DFT results

When the elementary step *SiCl$_{2}$OH → *SiClOH + *Cl on tetragonal-phase MoSi$_{2}$(110) with mixed Mo/Si termination is calculated with optB88-vdW//rev-vdW-DF2 (remark: not checked against measurements), the Δ$_{r}$E for separately adsorbed species is -0.10 eV.